Formula  Symmetry  Case  Method  Remark  Defect formation enthalpy ΔHf [eV]
Y2ZrO5  C2/c  neutral Zr vacancy, 32-atom cell, from the pure elements  r2SCAN+D3(BJ)-ATM  doubtful: the cell, or its vacuum, may be too small for this result  16.38
monoclinic Zn3Hg2CdTe6  Pm, #6  point defect Cd_Hg[0] (site 1 of 2), 24-atom simulation cell, with respect to the elemental phases  MACE-MPA-0 (machine-learned potential)  -  -0.61
orthorhombic CrIrSc2O8  Cmmm, #65  point defect V_O[0] (next to 1 Ir and 2 Sc), 24-atom simulation cell, with respect to the elemental phases  DFT (PBEsol)  doubtful: the cell isn't fully relaxed  3.37
FeCoAl  P3m1  neutral Fe vacancy (8-fold site), 36-atom cell, from the pure elements  DFT (r2SCAN)  -  1.78
tetragonal CoUAs2  P4/nmm, #129  point defect Co_U[0], 32-atom simulation cell, with respect to the elemental phases  DFT (PBEsol)  doubtful  2.66
tetragonal GaIn2Te2Se  I4mm, #107  point defect V_Ga[0], 30-atom simulation cell, with respect to the elemental phases  hybrid DFT (HSE06)  doubtful: it includes the strain energy of another functional's geometry  -0.01
tetragonal Ga3In2As4Sb  I-4m2, #119  point defect As_i[0], 30-atom simulation cell, with respect to the elemental phases  DFT-LDA  doubtful: it includes the strain energy of another functional's geometry  1.94
Ca2Mg3Au2Ga  Cm  neutral Mg vacancy (next to 3 Au, 5 Ca and 4 Mg), 48-atom cell, from the pure elements  vdW-DF-cx  doubtful: it includes the strain energy of another functional's geometry  1.60
orthorhombic In2TiO5 (indium titanate)  Cmcm, #63  point defect O_i[0], 48-atom simulation cell, with respect to the elemental phases  DFT (PBEsol)  -  0.81
monoclinic HfCrCN  Cm, #8  point defect V_C[0], 32-atom simulation cell, with respect to the elemental phases  MACE-MPA-0 (machine-learned potential)  -  0.68
In2GaP2As  P-3m1  neutral P vacancy, 24-atom cell, from the pure elements  DFT (r2SCAN)  -  0.02
Nb3AlC  Cmcm  neutral C vacancy, 30-atom cell, from the pure elements  PET-OMAD-S (machine-learned potential)  -  2.75
rhombohedral CrZnLa2O6  R-3, #148  point defect V_Cr[0], 40-atom simulation cell, with respect to the elemental phases  DFT (r2SCAN)  doubtful  8.87
tetragonal Sc2La2Ge2N  I4/mmm, #139  point defect La_Sc[0], 35-atom simulation cell, with respect to the elemental phases  r2SCAN-L  doubtful: it includes the strain energy of another functional's geometry  1.63
tetragonal Ni5TiSi  P4/mmm, #123  point defect V_Ni[0] (11-fold site), 28-atom simulation cell, with respect to the elemental phases  DFT (PBEsol)  -  1.88
trigonal CrTaP  P31m, #157  point defect V_Cr[0], 27-atom simulation cell, with respect to the elemental phases  r2SCAN+rVV10  doubtful: it includes the strain energy of another functional's geometry  0.75
Ti2NbB4  Immm  neutral Nb vacancy, 35-atom cell, from the pure elements  DFT (r2SCAN)  -  5.27
tetragonal CuZr4Mg  P4/mmm, #123  point defect V_Cu[0], 24-atom simulation cell, with respect to the elemental phases  r2SCAN-L  doubtful: it includes the strain energy of another functional's geometry  1.06
trigonal Al3Cu2PtZr3  P31m, #157  point defect Pt_Al[0], 27-atom simulation cell, with respect to the elemental phases  DFT (r2SCAN)  -  0.10
orthorhombic AlGaAsSb  Pmm2, #25  point defect V_Sb[0] (next to 2 Al and 4 Ga), 24-atom simulation cell, with respect to the elemental phases  DFT (PBEsol)  -  1.00
rhombohedral Al3Ga2N4P  R3m, #160  point defect V_N[0] (site 2 of 4), 30-atom simulation cell, with respect to the elemental phases  hybrid DFT (HSE06)  doubtful: it includes the strain energy of another functional's geometry  3.41
triclinic ZnHgTe2  P1, #1  point defect V_Te[0] (site 2 of 6), 24-atom simulation cell, with respect to the elemental phases  r2SCAN+D3(BJ)-ATM  -  1.50
Sc8Si3Te4Se  R-3m  neutral Sc vacancy (next to 3 Si and 3 Te), 32-atom cell, from the pure elements  DFT (PBEsol)  -  3.79
Pt4InP  P4/mmm  neutral Pt vacancy, 24-atom cell, from the pure elements  DFT-LDA  doubtful: it includes the strain energy of another functional's geometry  1.40